Sc2GaAlO6 (P-6m2), at 16 GPa by GLLB-SC → theoretical smallest valence-to-conduction band gap at the same k-point 6.745 eV
wurtzite copper(I) chloride by GW (G0W0 from PBE) → theoretical smallest valence-to-conduction band gap at the same k-point 1.448 eV; vs experiment: CuCl (F-43m): band gap 3.4 eV (direct)